DFT results

vdW-DF-cx gives anatase TiO2 a formation energy of -3.39 eV per atom. Measurements on TiO2 (I41/amd) find a formation enthalpy of -939.7 kJ/mol (anatase, 298 K).